Calculations on CuAu-ordered GaSb₀.₅As₀.₅ in P4̄m2 with PBEsol yield an energy of mixing from GaSb and GaAs in the F-43m structure of 28.00 meV/atom.